HSE06 gives FeVF₆ in R-3 a volume of 13.4 Å³/atom. r2SCAN predicts that SnV₃N₃ in R-3c has a volume of 11.4 Å³/atom. r²SCAN+D4 predicts that OH₂SeCl₄ in P1 has a volume of 21.0 Å³/atom. r²SCAN+rVV10 predicts that Au₂O(CO₃) in P-1 has a volume of 13.7 Å³/atom.